First-principles data

We ran PET-OMat-S (machine-learned potential) on GeSi8C [R3m, rhombohedral] (+0.5% isotropic strain within the (10-10) plane) and found that its lowest ω_opt(Γ) (< 0 if imaginary) is 69.49 cm-1.
When SrPdCuGe2 [I-4m2, tetragonal] (at 8 GPa) is calculated with hybrid DFT (HSE06), the lowest ω_opt(Γ) (< 0 if imaginary) is 58.59 cm-1.
When Au5Sn2 [P4/mmm, tetragonal] is calculated with DFT (PBEsol), the lowest ω_opt(Γ) (< 0 if imaginary) is 39.05 cm-1, the phonon resistivity ρph perpendicular to c at room temperature is 21.30 micro-ohm cm, the phonon-limited electrical resistivity ρc at room temperature is 34.47 micro-ohm cm, the electron-phonon coupling strength λ is 0.712 and the electron mean free path (EMFP) at room temperature is 5.821 nm.
We ran hybrid DFT (HSE06) on CaPtCu2 [R3m, rhombohedral] and found that its lowest ω_opt(Γ) (< 0 if imaginary) is 72.92 cm-1.
We ran DFT (r2SCAN) on Al3P2Sb [P3m1, trigonal] (-0.8% [11-20] uniaxial strain) and found that its lowest ω_opt(Γ) (< 0 if imaginary) is 66.08 cm-1, its lattice thermal conductivity (κxx + κyy + κzz)/3 at room temperature is 34.17 W/m-K, its lattice thermal conductivity κ⊥ (normal to c) at room temperature is 41.90 W/m-K, its lattice thermal conductivity parallel to c (300 K) is 18.71 W/m-K and its orientation-averaged phonon thermal conductivity at room temperature for isotopically pure material is 34.67 W/m-K.
When HfV3P2 [I4mm] (+1.5% biaxial strain in the (110) plane, other dimensions held) is calculated with PET-OMAD-S (machine-learned potential), the lowest ω_opt(Γ) (< 0 if imaginary) is 118.3 cm-1.
When Ag3Al [Imm2, orthorhombic] is calculated with PET-OMat-S (machine-learned potential), the lowest ω_opt(Γ) (< 0 if imaginary) is 55.87 cm-1.
We ran HISS on In2Al2PAs3 [R3m] (+3.38% shear strain between [1-100] and [11-20]) and found that its lowest ω_opt(Γ) (< 0 if imaginary) is 48.62 cm-1.
When ClF [P21/c, monoclinic] is calculated with rVV10, the lowest ω_opt(Γ) (< 0 if imaginary) is 51.11 cm-1.
We ran MACE-MPA-0 (machine-learned potential) on SrYGa [P4/nmm, tetragonal] and found that its lowest ω_opt(Γ) (< 0 if imaginary) is 68.51 cm-1.
We ran DFT (PBEsol) on W2Nb3C5 [P-6m2, hexagonal] and found that its lowest ω_opt(Γ) (< 0 if imaginary) is 68.30 cm-1, its phonon resistivity ρph perpendicular to c at room temperature is 25.41 micro-ohm cm, its phonon-limited electrical resistivity ρc at room temperature is 105.8 micro-ohm cm, its electron-phonon coupling strength λ is 0.663 and its electron mean free path (EMFP) at room temperature is 3.332 nm.
When CdCu [P4/mmm] is calculated with hybrid DFT (HSE06), the lowest ω_opt(Γ) (< 0 if imaginary) is 153.9 cm-1.
When hexagonal close-packed Lu is calculated with hybrid DFT (HSE06), the lowest ω_opt(Γ) (< 0 if imaginary) is 64.78 cm-1.
When ordered In0.75Al0.25As0.25Sb0.75 [Pm, monoclinic] is calculated with DFT (r2SCAN), the lowest ω_opt(Γ) (< 0 if imaginary) is 32.99 cm-1.
In experiments on MgTiO3 (R-3), the thermal conductivity is 7.53 W/(m K) (commercial dielectric ceramic grade) and the thermal conductivity is 6.7 W/(m K) (ceramic, 298 K, 1.7% porosity). We ran DFT (PBEsol) on LiNbO3-type MgTiO3 and found that its lowest ω_opt(Γ) (< 0 if imaginary) is 241.5 cm-1, its orientationally averaged electronic relative permittivity εr,∞ is 5.158, its lattice thermal conductivity (κxx + κyy + κzz)/3 at room temperature is 11.41 W/m-K, its lattice thermal conductivity κ⊥ (normal to c) at room temperature is 11.58 W/m-K, its lattice thermal conductivity parallel to c (300 K) is 11.06 W/m-K and its orientation-averaged phonon thermal conductivity at room temperature for isotopically pure material is 11.53 W/m-K.
When hcp Ag [P63/mmc, hexagonal] is calculated with DFT (PBEsol), the lowest ω_opt(Γ) (< 0 if imaginary) is 68.74 cm-1.